Simulation summary

a-SiO2 with 4.1 OH/nm², etch step (*O)2Si(OH)2 + HF(g) + NH3(g) → (*O)SiF(OH)2 + *OH + NH3(g) (HF breaking the Si-O back bond, with NH3 as the proton's relay), initial Si site coordination: 4 O at 1.60/1.63/1.64/1.64 Å, A_cell = 1.45 nm² by rev-vdW-DF2//r2SCAN+rVV10 (remark: r2SCAN+rVV10 missed its lab check on barriers; a higher saddle may lie on the way; one patch of a glass that a learned potential made; one site of one small amorphous model; the saddle covers only a later part of the step; the surface is metastable, as it has a lower form) => activation barrier relative to the adsorbed state 0.74 eV, transition-state energy relative to the separated reactants -1.07 eV